α-Si3N4 (P31c), +1.6% equibiaxial strain in (10-10) by GFN1-xTB (tight binding) (remark: doubtful) → hole mass (harmonic mean over directions) 3.428 m_e